DFT results

HSE06 gives a (0001) slab of beta-U₂N₃ (film thickness 5.7 Å) (remark: doubtful: it includes the strain energy of another functional's geometry) a surface energy of 0.8 J/m2.